## supported cluster of 4 iron atoms on bare β-Si3N4(0001), not reacted with the substrate
DFT-PBEsol results
remark: the same calculation in r2SCAN+rVV10 missed its lab check; an atom lies within the surface; the surface is metastable, as it has a lower form
E(heaped or upright) − E(flat-lying): -0.44 eV